crystal  symmetry  system  theory  remark  result
reaction Ru(cymene)(tmm)* → Ru(CH2C(CH)CH2)(cymene)* + H* on Ru(0001) precovered with 10.1 H per nm²  -  1.59 nm² cell, cymene: p-cymene, tmm: trimethylenemethane  r2SCAN+rVV10//rev-vdW-DF2  the same calculation in rev-vdW-DF2 missed its lab check on clean surfaces' barriers; the search may have missed a lower arrangement of the layer; the clean surface's value is doubtful  ΔΔE_TS (covered − clean, each vs. gas phase) 0.26 eV
magnesium oxide  Fm-3m, no. 225  Mg primary knock-on atom (PKA), primary knock-on atom with 6 bonds to O, given 97.2 eV of kinetic energy along [-0.1 0.11 -1], 8° from head-on with a bonded neighbor, aimed 0.3 Å wide of the O atom 2.1 Å ahead, one 184-atom simulation at 0 K  RPBE on r2SCAN geometries  not checked against measurements  stored defect energy after relaxation 9.80 eV
As2Cu2Sr  I4/mmm, no. 139  r2SCAN-relaxed structure  LAK  -  a-axis ρ₀λ figure of merit in the constant-mean-free-path approximation 18.6 ×10⁻¹⁶ Ω m²; resistivity–mean free path product for transport along c, constant-λ approximation 25.1 ×10⁻¹⁶ Ω m²; resistivity × mean free path (constant MFP, based on direction-averaged conductivity) 20.3 ×10⁻¹⁶ Ω m²
bare Cu(111) slab  -  bis(ethylcyclopentadienyl)ruthenium adsorbed on a full inhibitor layer of trichloro(propyl)silane (bound by Si(nPr)Cl3 → SiC3H7Cl2* + Cl*; 2.0 per nm²), lateral cell area 1.48 nm², under 10 Pa of gas  transition-state theory on optB88-vdW//r2SCAN+rVV10  not checked against measurements; with estimated vibrations  log₁₀ of the equilibrium fractional surface coverage of the undissociated molecule at 250 °C, reactions excluded -4.6
layered Ruddlesden-Popper perovskite Sr4Ti3O10  -  (001) film at -2% biaxial strain, space group Cmce, the ideal Ruddlesden-Popper cell's axes a ≤ b  GGA-PBEsol  the same calculation in r2SCAN+rVV10 missed its lab check; r2SCAN+rVV10 missed a lab check of how strain shifts anatase's soft mode  soft-mode frequency along the a axis 124 cm⁻¹; soft phonon frequency for polarization along b 124 cm⁻¹; wavenumber of the soft transverse optical phonon polarised along c 191 cm⁻¹; relative weight of the soft mode in the phonon part of the permittivity (E ∥ a) 0.16; b-axis soft-mode contribution normalized to the b-axis ionic dielectric constant 0.16; fractional soft-mode contribution to ε_ion along c 0.42
the reaction RuCl(CO)3* → Ru(CO)3* + Cl* on Ru/Si-terminated CsCl-type RuSi(110)  -  -  rev-vdW-DF2  this method puts whole depositions too far uphill  energy change of the surface reaction, each species adsorbed on its own 0.06 eV
hexagonal germanium dioxide  -  F-on-O substitution (F_O)  HSE06  this method missed its lab check  highest stable charge state 1 e; lowest thermodynamically stable charge state -1 e
ferroelectric LiNbO3  R3c  Hf on Li's site  HSE06  -  spectral width of the emission at room temperature (h⁺ capture, initial q = +2) 0.55 eV